Computed values

Q: What does r2SCAN+rVV10 give for ordered InTe0.5Se0.5 [I4_1/amd]?
A: The ⟨V_Bader⟩(In) is 22.0 Å³, the ⟨V_Bader⟩(Te) is 35.0 Å³ and the ⟨V_Bader⟩(Se) is 30.3 Å³.